Compound & Space group & System & Functional & Remark & Result \\
\hline
clean (0001) surface of ruthenium & - & reaction AlMe2(OiPr) → AlMe(OiPr)* + Me* (AlMe2(OiPr) = isopropoxodimethylaluminium) at a full inhibitor layer of acetylacetone (enol) (bound by Hacac → C5H7O2* + ½ H2; 2.5 per nm²), less one molecule per cell,, 1.57 nm² periodic slab, gas held at 10 Pa & transition-state theory on optB88-vdW//r2SCAN+rVV10 & not checked against measurements; with estimated vibrations & Arrhenius activation energy of the reaction from the adsorbed state at 250 °C 0.26 eV; lg(k/s⁻¹) for the reaction starting from the adsorbed state, 250 °C 10.6; log10 of the reaction probability at 250 °C 0.0 \\
gas-phase dissociation GeMe(OH)2 → GeMe(OH) + OH & - & - & ωB97M-V//ωB97X-D3(BJ) & not checked against measurements & D_0 2.67 eV \\
the aqueous cleavage of the B-N bond of B(OH)2-NHBH2 (a cluster model of boron nitride) by water & - & 3 further explicit waters, in pure water, associative path & PBE0-D3(BJ)/SMD//B3LYP-D4 & this method missed its lab check; the change with temperature is unreliable; a lower path may exist & log10 of the reaction rate per bond in 1/s from the Eyring equation for pure water at 80 °C -3.1; log10 of the reaction rate per bond in 1/s from the Eyring equation for pure water at 160 °C -1.7 \\
ZB AlN containing 41.7% indium (cation basis) & - & zero pressure, one Al28In20N48 SQS & r2SCAN+rVV10 & not checked against measurements & energy relative to the wurtzite phase 7.6 meV per formula unit \\
F-terminated Si(100)-(2×1) (one F per dimer atom) & - & etch step (*Si)2(*SiF)SiF + HF(g) → (*Si)2SiF2 + *SiHF (HF breaking the Si-Si dimer bond; biaxially strained by -2%), simulation cell of 1.14 nm² & r2SCAN+rVV10 & - & newly formed Si–F bond distance in the product state 1.59 Å; newly formed Si–H bond distance in the product state 1.47 Å \\
asymmetric CSL grain boundary in bcc Mo (Σ = 27, 35.4°, (1 -4 1)/(-11 -4 5)) with an O interstitial & - & stability rank 3 (of 87 sites, from the most stable down) by ML interatomic potential, 0.79 solute atoms per nm² of area & PBEsol + Landauer transport & the same calculation in r2SCAN missed its lab check on pure metals' clean boundaries & solute-induced increase in specific grain boundary resistance 0.014 fΩ m²; specific resistance 0.922 fΩ m²; mean electron reflectivity seen from the (1 -4 1) grain 54.1 %; mean electron reflectivity seen from the (-11 -4 5) grain 53.4 %; area-normalized Landauer conductance 0.5827 ×10¹⁵ S/m² \\
NH2/NH3-terminated AlN(0001), with NH2 on 3/4 and NH3 on 1/4 of the topmost Al atoms & - & reaction N-H* + Ru(acac)2(CO)2 → N-Ru(acac)(CO)2* + Hacac (Ru(acac)2(CO)2 = bis(acetylacetonato)dicarbonylruthenium), A = 1.00 nm² per cell & r2SCAN+rVV10 & not checked against measurements; the polar slab has an unscreened field & ΔEr for forming the adsorbed products from the non-interacting reactants 0.44 eV; reaction energy between isolated reactants and isolated products 1.03 eV; reaction energy including product desorption, relative to the separated reactants, with the surface annealed -0.22 eV; by-product desorption energy 0.59 eV \\
V single atom on pristine 1H-phase WS2 monolayer, free-standing & - & as adsorbed & r2SCAN+rVV10 & this method missed its lab check & atom-to-midplane distance of the sheet 2.87 Å \\
the reaction CH3N(CH3)CH2CH2NCH3* → CH3N(CH3)CH2CHNCH3* + H* on Ni/Si-terminated NiSi(111) & - & - & harmonic transition-state theory on optB88-vdW//rev-vdW-DF2 & the same calculation in rev-vdW-DF2 missed its lab check on barriers & log10 of the rate constant of the forward reaction in s⁻¹ at 200 °C 0.6; log10 of the rate constant of the forward reaction in s⁻¹ at 300 °C 2.8; log10 of the rate constant of the forward reaction in s⁻¹ at 400 °C 4.3; log10 of the reverse rate constant in s⁻¹ at 300 °C, per site at unit coverages -1.5 \\
amorphous In-Ga-Zn oxide (In:Ga:Zn = 4:2:3) & - & O atom (bonded to 2 In and 1 Ga at 1.81 to 2.25 Å), defect-free, quenched sample 4 & LAK on r2SCAN geometries & such values missed their lab check; a learned potential made the glass & ¹⁷O quadrupole coupling C_Q (eQV_zz/h) 3.58 MHz \\
pair of neutral Si and Sc atoms in vacuum & - & lowest-energy state found, separate α and β spatial orbitals & scalar-relativistic MP2 & unlike r2SCAN's & number of excess majority-spin electrons at a distance of 0.9 Å 1; number of excess majority-spin electrons at a distance of 2.2 Å 3 \\
alpha-germanium telluride & R3m & Ru_i defect & DD-RSH-CAM & a lower state may be missing; a charge may not be stable; this method missed its lab check on levels & 0–0 transition energy for hole capture starting from charge state -1 0.39 eV; structural relaxation energy after a defect of charge -1 captures a hole 0.18 eV; average vibrational quantum for hole capture by a center of charge -1 14 meV; Huang–Rhys factor (lower bound) for hole capture in the -1 charge state 13.1; classical barrier for nonradiative hole capture in charge state -1 0.06 eV \\
Al(CH3)3 on Cu(111) & - & - & detailed balance with unit sticking on optB88-vdW//rev-vdW-DF2 & the same calculation in rev-vdW-DF2 missed its lab check on binding energies & log10(k_des/s⁻¹) at 200 °C 7.9; log10(k_des/s⁻¹) at 300 °C 9.3; log10(k_des/s⁻¹) at 400 °C 10.3 \\
reaction of Ga(OH)F(H2O)–OGa(OH)2(H2O) (model compound for Ga2O3) with HF and the H3O⁺ ion that cleaves the Ga–O linkage in water & - & 3 additional explicit water molecules, 1 M preassociated etchant, incoming ligand binds to the metal first & ωB97M-V/C-PCM//B3LYP-D4 & this method missed its lab check; the metal has fewer neighbors than in many solids, so may react far more easily than its film; the metal may hold too few waters; ωB97M-V's barriers on metals are below measured ones; forms with a further bridge, which can be much lower, were left out & overall free-energy barrier ΔG‡ (25 °C, largest climb from the reactants or any earlier minimum) 72.1 kJ/mol; log10 k (Eyring, per bond, k in s⁻¹, 25 °C, 1 M preassociated etchant) 0.2 \\
4H-SiC (000-1) surface with all dangling bonds capped by H & - & reaction AlCH3(g) + H* → AlH(CH3)* (insertion in a surface bond) at a surface C atom, A = 0.98 nm² per surface cell & r2SCAN+rVV10 & not checked against measurements & adsorption energy before reaction (negative if bound) -0.26 eV; reaction energy with the separated reactants as the zero of energy, to the product -1.88 eV \\
gas-phase reaction TiCp2Cl2 → TiCpCl2 + Cp & - & - & PBE0-D3(BJ) & not checked against measurements & DH_298 (bond dissociation enthalpy) 222.1 kJ/mol; reaction entropy ΔSr (298 K, 1 bar) 230 J/(mol K) \\
clean (110) surface of tungsten & - & reaction [C4H7O]* + Ru(tmm)(CO)3 → [C4H7O]Ru(tmm)(CO)2* + CO (Ru(tmm)(CO)3 = tricarbonyl(trimethylenemethane)ruthenium) at a full inhibitor layer of butanal (bound by butanal → C4H7O* + ½ H2; 4.0 per nm²), less one molecule per cell,, A = 1.48 nm² per cell & rev-vdW-DF2//r2SCAN+rVV10 & not checked against measurements; from a constrained structure, not a true saddle & ETS relative to the separated reactants 0.10 eV; ETS − EIS, with the adsorbed state as initial state (IS) 0.83 eV \\
SiI3 adspecies on the Si termination of Mo3Si(110) & - & - & rev-vdW-DF2 & this method missed its lab check & E_form (ref. HI(g), SiH4(g), H2(g)) -4.35 eV \\
solute C10H16N2O8 in liquid H2O & - & singlet, protonated at amine N ×2 and carboxyl O ×2; ligand, in any protonation state: ethylenediaminetetraacetate & B3LYP-D4/C-PCM with no outer waters & - & harmonic frequency of the highest-energy normal mode 3689 cm-1 \\
pair of neutral Ti and Sn atoms in vacuum & - & lowest electronic state found, head-on collision, vs. center-of-mass energy & scalar-relativistic r2SCAN & not checked against measurements; r2SCAN's free Ti atom has a configuration that isn't the lowest in CCSD(T) & turning-point distance for a collision energy of 1 eV 2.019 Å; turning-point distance for a collision energy of 3 eV 1.892 Å; turning-point distance for a collision energy of 10 eV 1.663 Å; turning-point distance for a collision energy of 30 eV 1.411 Å; turning-point distance for a collision energy of 100 eV 1.117 Å \\
Ni (nickel) & Fm-3m & C–vacancy complex, FM order, equilibrium vacancy population, CH4/H2 mixture at 1 bar per gas, ignoring compound formation & PBEsol on rescaled RPBE geometries & not checked against measurements & base-10 logarithm of the solid solubility of carbon at 100 °C in atoms per matrix atom -34.1; base-10 logarithm of the solid solubility of carbon at 400 °C in atoms per matrix atom -16.2; base-10 logarithm of the solid solubility of carbon at 800 °C in atoms per matrix atom -7.7 \\
the reaction (CH3)2NNH2* → N(CH3)2* + NH2* on N/Ti-terminated TiN(100) & - & - & RPBE//rev-vdW-DF2 & - & Ea from the adsorbed reactant 0.43 eV; Ea,app (from the gas-phase reactant) 0.40 eV \\
reaction of the ZrO2 model cluster Zr(OH)3-OZr(OH)3 with HF2⁻ and NH4⁺ in water that breaks the Zr–O bond & - & 3 additional explicit water molecules, 1 M preassociated etchant, incoming ligand binds to the metal first & ωB97M-V/C-PCM//B3LYP-D4 & this method missed its lab check; includes the metal's uptake of water; the metal may hold too few waters; forms with a further bridge, which can be much lower, were left out & ΔGPC relative to isolated reactants (T = 25 °C) -133.3 kJ/mol \\
hydroxylated monoclinic HfO2 (-111) facet with 2.3 terminal OH and 2.3 μ-OH groups per nm² & - & Zr atom (bonded to 4 N, and to 2 O of the surface) of intact adsorbed Zr(NMe2)4, surface coverage 0.76 nm⁻² & r2SCAN+rVV10 & at best metastable, as a reacted form is lower & minimum bond distance r_min(Zr–N) 2.07 Å; longest Zr–N bond 2.35 Å; shortest Zr(adsorbate)–O(surface) bond length 2.17 Å; distance from Zr to the farthest surface O atom bonded to it 2.27 Å; height above the topmost non-hydrogen atom of the adsorbate-free surface 1.1 Å \\